Simulation summary

At the r²SCAN + SOC level, p-type conduction in C16H22CdN4O8 [P-1, No. 2] shows a Seebeck coefficient at 600 K and a carrier concentration of 1e+18 cm⁻³ of 692 μV/K, a Seebeck coefficient at 600 K and a carrier concentration of 1e+19 cm⁻³ of 493 μV/K, a Seebeck coefficient at 600 K and a carrier concentration of 1e+20 cm⁻³ of 294 μV/K and a Seebeck coefficient at 600 K and a carrier concentration of 1e+21 cm⁻³ of 94 μV/K.

According to r²SCAN + SOC, p-type conduction in CaSn2O5 [Cmcm, No. 63] has a Seebeck coefficient at 600 K and a carrier concentration of 1e+18 cm⁻³ of 799 μV/K, a Seebeck coefficient at 600 K and a carrier concentration of 1e+19 cm⁻³ of 601 μV/K, a Seebeck coefficient at 600 K and a carrier concentration of 1e+20 cm⁻³ of 402 μV/K and a Seebeck coefficient at 600 K and a carrier concentration of 1e+21 cm⁻³ of 204 μV/K.

According to r²SCAN + SOC, holes in BaSrO2 [R-3m] has a Seebeck coefficient at 600 K and a carrier concentration of 1e+18 cm⁻³ of 885 μV/K, a Seebeck coefficient at 600 K and a carrier concentration of 1e+19 cm⁻³ of 687 μV/K, a Seebeck coefficient at 600 K and a carrier concentration of 1e+20 cm⁻³ of 490 μV/K and a Seebeck coefficient at 600 K and a carrier concentration of 1e+21 cm⁻³ of 298 μV/K.

At the r²SCAN + SOC level, conduction electrons in ordered CuIn0.5Al0.5SeS [P1, No. 1] (remark: The undoped crystal's own electrons and holes change the coefficient by 10 μV/K or more up to 10¹⁸ per cm³ at 900 K, and the second set's often at heavier doping and lower temperature too. Those values hang on the gap, and on giving electrons and holes the same relaxation time. r2SCAN usually makes a gap too narrow. HSE06 gives these bands a gap of 1.71 eV) shows a Seebeck coefficient at 600 K and a carrier concentration of 1e+18 cm⁻³ of -354 μV/K, a Seebeck coefficient at 600 K and a carrier concentration of 1e+19 cm⁻³ of -172 μV/K and a Seebeck coefficient at 600 K and a carrier concentration of 1e+20 cm⁻³ of -57 μV/K.

According to r²SCAN + SOC, electrons in BaHgS2 [Pmc21] has a Seebeck coefficient at 600 K and a carrier concentration of 1e+18 cm⁻³ of -472 μV/K, a Seebeck coefficient at 600 K and a carrier concentration of 1e+19 cm⁻³ of -278 μV/K and a Seebeck coefficient at 600 K and a carrier concentration of 1e+20 cm⁻³ of -111 μV/K.

At the HSE06 + SOC level, p-type conduction in HfS2 [P21/m, No. 11] shows a Seebeck coefficient at 600 K and a carrier concentration of 1e+18 cm⁻³ of 637 μV/K, a Seebeck coefficient at 600 K and a carrier concentration of 1e+19 cm⁻³ of 440 μV/K, a Seebeck coefficient at 600 K and a carrier concentration of 1e+20 cm⁻³ of 254 μV/K and a Seebeck coefficient at 600 K and a carrier concentration of 1e+21 cm⁻³ of 121 μV/K.

At the HSE06 + SOC level, holes in La2Ti2O7 [Cmc21] shows a Seebeck coefficient at 600 K and a carrier concentration of 1e+18 cm⁻³ of 771 μV/K, a Seebeck coefficient at 600 K and a carrier concentration of 1e+19 cm⁻³ of 573 μV/K, a Seebeck coefficient at 600 K and a carrier concentration of 1e+20 cm⁻³ of 375 μV/K and a Seebeck coefficient at 600 K and a carrier concentration of 1e+21 cm⁻³ of 182 μV/K.

At the r²SCAN + SOC level, p-type conduction in La6MoO12 [R-3, No. 148] (remark: The holes are so heavy that they may hop rather than move in bands, which the calculation assumes) shows a Seebeck coefficient at 600 K and a carrier concentration of 1e+18 cm⁻³ of 831 μV/K, a Seebeck coefficient at 600 K and a carrier concentration of 1e+19 cm⁻³ of 632 μV/K, a Seebeck coefficient at 600 K and a carrier concentration of 1e+20 cm⁻³ of 434 μV/K and a Seebeck coefficient at 600 K and a carrier concentration of 1e+21 cm⁻³ of 233 μV/K.

According to r²SCAN + SOC, p-type conduction in gamma-GeSe (remark: The undoped crystal's own electrons and holes change the coefficient by 10 μV/K or more up to 10¹⁹ per cm³ at 300 K, up to 10²⁰ at 600 K and up to 10²⁰ at 900 K, and the second set's often at heavier doping and lower temperature too. Those values, of which some even have their sign reversed, hang on the gap, and on giving electrons and holes the same relaxation time. r2SCAN usually makes a gap too narrow. HSE06 gives these bands a gap of 0.21 eV) has a Seebeck coefficient at 600 K and a carrier concentration of 1e+18 cm⁻³ of -93 μV/K, a Seebeck coefficient at 600 K and a carrier concentration of 1e+19 cm⁻³ of -53 μV/K and a Seebeck coefficient at 600 K and a carrier concentration of 1e+20 cm⁻³ of 115 μV/K.

According to r²SCAN + SOC, conduction electrons in Cs3(B12H12)Br [R-3m, No. 166] has a Seebeck coefficient at 600 K and a carrier concentration of 1e+18 cm⁻³ of -479 μV/K, a Seebeck coefficient at 600 K and a carrier concentration of 1e+19 cm⁻³ of -285 μV/K, a Seebeck coefficient at 600 K and a carrier concentration of 1e+20 cm⁻³ of -128 μV/K and a Seebeck coefficient at 600 K and a carrier concentration of 1e+21 cm⁻³ of -60 μV/K.

At the r²SCAN + SOC level, p-type conduction in CsTeF5 [Pnma, No. 62] (remark: The holes are so heavy that they may hop rather than move in bands, which the calculation assumes) shows a Seebeck coefficient at 600 K and a carrier concentration of 1e+18 cm⁻³ of 825 μV/K, a Seebeck coefficient at 600 K and a carrier concentration of 1e+19 cm⁻³ of 626 μV/K, a Seebeck coefficient at 600 K and a carrier concentration of 1e+20 cm⁻³ of 428 μV/K and a Seebeck coefficient at 600 K and a carrier concentration of 1e+21 cm⁻³ of 229 μV/K.

According to HSE06 + SOC, p-type conduction in cubic Rb2TiF6 (remark: The holes are so heavy that they may hop rather than move in bands, which the calculation assumes) has a Seebeck coefficient at 600 K and a carrier concentration of 1e+18 cm⁻³ of 893 μV/K, a Seebeck coefficient at 600 K and a carrier concentration of 1e+19 cm⁻³ of 695 μV/K, a Seebeck coefficient at 600 K and a carrier concentration of 1e+20 cm⁻³ of 496 μV/K and a Seebeck coefficient at 600 K and a carrier concentration of 1e+21 cm⁻³ of 297 μV/K.

At the HSE06 + SOC level, conduction electrons in LaAg(CO3)2 [C2/c, No. 15] shows a Seebeck coefficient at 600 K and a carrier concentration of 1e+18 cm⁻³ of -561 μV/K, a Seebeck coefficient at 600 K and a carrier concentration of 1e+19 cm⁻³ of -364 μV/K, a Seebeck coefficient at 600 K and a carrier concentration of 1e+20 cm⁻³ of -178 μV/K and a Seebeck coefficient at 600 K and a carrier concentration of 1e+21 cm⁻³ of -52 μV/K.

At the r²SCAN + SOC level, p-type conduction in YMgGa [P-62m, No. 189] (remark: The undoped crystal's own electrons and holes change the coefficient by 10 μV/K or more up to 10²⁰ per cm³ at 300 K, up to 10²¹ at 600 K and up to 10²¹ at 900 K, and the second set's often at heavier doping and lower temperature too. Those values, of which some even have their sign reversed, hang on the overlap, and on giving electrons and holes the same relaxation time. r2SCAN can close a real gap. HSE06 gives these bands no gap) shows a Seebeck coefficient at 600 K and a carrier concentration of 1e+18 cm⁻³ of -30 μV/K, a Seebeck coefficient at 600 K and a carrier concentration of 1e+19 cm⁻³ of -29 μV/K, a Seebeck coefficient at 600 K and a carrier concentration of 1e+20 cm⁻³ of -24 μV/K and a Seebeck coefficient at 600 K and a carrier concentration of 1e+21 cm⁻³ of 45 μV/K.

According to r²SCAN + SOC, p-type conduction in Sc2Rh5GeB2 [P4/mbm, No. 127] (remark: The undoped crystal's own electrons and holes change the coefficient by 10 μV/K or more up to 10²¹ per cm³ at 300 K, up to 10²¹ at 600 K and up to 10²¹ at 900 K, and the second set's often at heavier doping and lower temperature too. Those values, of which some even have their sign reversed, hang on the overlap, and on giving electrons and holes the same relaxation time. r2SCAN can close a real gap. HSE06 gives these bands no gap) has a Seebeck coefficient at 600 K and a carrier concentration of 1e+18 cm⁻³ of -24 μV/K, a Seebeck coefficient at 600 K and a carrier concentration of 1e+19 cm⁻³ of -24 μV/K, a Seebeck coefficient at 600 K and a carrier concentration of 1e+20 cm⁻³ of -24 μV/K and a Seebeck coefficient at 600 K and a carrier concentration of 1e+21 cm⁻³ of -24 μV/K.

According to r²SCAN + SOC, p-type conduction in HgTe [F-43m, No. 216] (remark: The undoped crystal's own electrons and holes change the coefficient by 10 μV/K or more up to 10¹⁹ per cm³ at 300 K, up to 10¹⁹ at 600 K and up to 10²⁰ at 900 K, and the second set's often at heavier doping and lower temperature too. Those values, of which some even have their sign reversed, hang on the gap, and on giving electrons and holes the same relaxation time. r2SCAN can close a real gap. HSE06 gives these bands no gap) has a Seebeck coefficient at 600 K and a carrier concentration of 1e+18 cm⁻³ of -33 μV/K, a Seebeck coefficient at 600 K and a carrier concentration of 1e+19 cm⁻³ of 43 μV/K, a Seebeck coefficient at 600 K and a carrier concentration of 1e+20 cm⁻³ of 138 μV/K and a Seebeck coefficient at 600 K and a carrier concentration of 1e+21 cm⁻³ of 53 μV/K.

According to r²SCAN + SOC, p-type conduction in Cu2ZrSeS2 [C2/m, No. 12] (remark: The undoped crystal's own electrons and holes change the coefficient by 10 μV/K or more up to 10¹⁸ per cm³ at 600 K and up to 10¹⁹ at 900 K, and the second set's often at heavier doping and lower temperature too. Those values hang on the gap, and on giving electrons and holes the same relaxation time. r2SCAN usually makes a gap too narrow. HSE06 gives these bands a gap of 1.23 eV) has a Seebeck coefficient at 600 K and a carrier concentration of 1e+18 cm⁻³ of 575 μV/K, a Seebeck coefficient at 600 K and a carrier concentration of 1e+19 cm⁻³ of 401 μV/K, a Seebeck coefficient at 600 K and a carrier concentration of 1e+20 cm⁻³ of 225 μV/K and a Seebeck coefficient at 600 K and a carrier concentration of 1e+21 cm⁻³ of 112 μV/K.

According to HSE06 + SOC, conduction electrons in K2(OH)Br [P21/m, No. 11] has a Seebeck coefficient at 600 K and a carrier concentration of 1e+18 cm⁻³ of -473 μV/K, a Seebeck coefficient at 600 K and a carrier concentration of 1e+19 cm⁻³ of -278 μV/K and a Seebeck coefficient at 600 K and a carrier concentration of 1e+20 cm⁻³ of -110 μV/K.

According to r²SCAN + SOC, p-type conduction in Cs2Hg3Ge2S8 [P-1, No. 2] has a Seebeck coefficient at 600 K and a carrier concentration of 1e+18 cm⁻³ of 719 μV/K, a Seebeck coefficient at 600 K and a carrier concentration of 1e+19 cm⁻³ of 520 μV/K, a Seebeck coefficient at 600 K and a carrier concentration of 1e+20 cm⁻³ of 324 μV/K and a Seebeck coefficient at 600 K and a carrier concentration of 1e+21 cm⁻³ of 138 μV/K.

According to DFT-HSE06, p-type conduction in hexagonal TbH3 has a Seebeck coefficient at 600 K and a carrier concentration of 1e+18 cm⁻³ of 162 μV/K, a Seebeck coefficient at 600 K and a carrier concentration of 1e+19 cm⁻³ of 238 μV/K and a Seebeck coefficient at 600 K and a carrier concentration of 1e+20 cm⁻³ of 88 μV/K.

At the r²SCAN + SOC level, p-type conduction in CaSb2Te4 [R-3m, No. 166] (remark: The undoped crystal's own electrons and holes change the coefficient by 10 μV/K or more up to 10¹⁸ per cm³ at 600 K and up to 10¹⁹ at 900 K, and the second set's often at heavier doping and lower temperature too. Those values, of which some even have their sign reversed, hang on the gap, and on giving electrons and holes the same relaxation time. r2SCAN usually makes a gap too narrow. HSE06 gives these bands a gap of 0.53 eV) shows a Seebeck coefficient at 600 K and a carrier concentration of 1e+18 cm⁻³ of 255 μV/K, a Seebeck coefficient at 600 K and a carrier concentration of 1e+19 cm⁻³ of 289 μV/K, a Seebeck coefficient at 600 K and a carrier concentration of 1e+20 cm⁻³ of 132 μV/K and a Seebeck coefficient at 600 K and a carrier concentration of 1e+21 cm⁻³ of 50 μV/K.

According to HSE06 + SOC, conduction electrons in KNaTeO3·3H2O [P31c, No. 159] has a Seebeck coefficient at 600 K and a carrier concentration of 1e+18 cm⁻³ of -710 μV/K, a Seebeck coefficient at 600 K and a carrier concentration of 1e+19 cm⁻³ of -511 μV/K, a Seebeck coefficient at 600 K and a carrier concentration of 1e+20 cm⁻³ of -314 μV/K and a Seebeck coefficient at 600 K and a carrier concentration of 1e+21 cm⁻³ of -120 μV/K.

According to HSE06 + SOC, conduction electrons in ordered Ba0.5Sr0.5O2 [C2/m, No. 12] has a Seebeck coefficient at 600 K and a carrier concentration of 1e+18 cm⁻³ of -601 μV/K, a Seebeck coefficient at 600 K and a carrier concentration of 1e+19 cm⁻³ of -404 μV/K, a Seebeck coefficient at 600 K and a carrier concentration of 1e+20 cm⁻³ of -224 μV/K and a Seebeck coefficient at 600 K and a carrier concentration of 1e+21 cm⁻³ of -120 μV/K.

According to r²SCAN + SOC, conduction electrons in SiAsTe3 [R-3, No. 148] (remark: The undoped crystal's own electrons and holes change the coefficient by 10 μV/K or more up to 10¹⁹ per cm³ at 900 K, and the second set's often at heavier doping and lower temperature too. Those values hang on the gap, and on giving electrons and holes the same relaxation time. r2SCAN usually makes a gap too narrow. HSE06 gives these bands a gap of 0.89 eV) has a Seebeck coefficient at 600 K and a carrier concentration of 1e+18 cm⁻³ of -529 μV/K, a Seebeck coefficient at 600 K and a carrier concentration of 1e+19 cm⁻³ of -345 μV/K, a Seebeck coefficient at 600 K and a carrier concentration of 1e+20 cm⁻³ of -186 μV/K and a Seebeck coefficient at 600 K and a carrier concentration of 1e+21 cm⁻³ of -67 μV/K.